Simulation summary

C₂MnN₂SSe [Cm, monoclinic] | LDA (remark: not the ground state) | largest single-site spin moment (m_max) 4.560 Bohr magnetons